Simulation summary

Crystal & System & Theory & Remark & Separation between the In under attack and the departing O [Å] & r(In_attacked–H_mol) for the molecule's attacking atom [Å] & Distance of the transferred hydrogen from the incoming molecule's attacking hydrogen [Å] & Leaving O–transferred H separation [Å] \\
\hline
amorphous phase of InGaZnO4 & reaction In-O + H2 → In-H + H-O of one molecule with one In-O bond, one representative 2.26 Å In–O bond, attacked In bonded to 6 O, leaving O bonded to 2 Zn and 2 In at 90°, 99° and 132° to the bond, product state & r2SCAN+rVV10 & a learned potential made the glass; other bonds change too; reducing the cations instead may be far more favourable & 3.15 & 1.79 & 3.13 & 0.99 \\